First-principles data

crystal; symmetry; method; In 5p electron count per atom (filled states); occupied In 5p band center relative to the Fermi level [eV]
tetragonal Ag9Zn2In; P4/mmm, tetragonal; DFT (r2SCAN); 2.7; -3.32